Simulation summary

- ZrSn3S4Se4 (space group #156): rVV10 (remark: without LO-TO splitting) top zone-centre optical mode 316 cm^-1